First-principles data

Q: What does r2SCAN ΔSCF on r2SCAN+rVV10 geometries give for a surface Ga atom (bonded to 3 N, and to C of the adsorbate; 0.1 Å above the adsorbate-free surface's top heavy atom) beside intact adsorbed AlMe3 on bare GaN(10-10) (coverage 1.01 per nm²) (remark: its lab check passed, but had no case like this; partly dissociated, with a bond stretched by over 18%; its calibration, in a metal, may not carry over; at best metastable, as a reacted form is lower)?
A: The Ga 2p3/2 BE (vs. E_vac of the adsorbate-free surface, one-point calibration to experiment) is 1121.33 eV.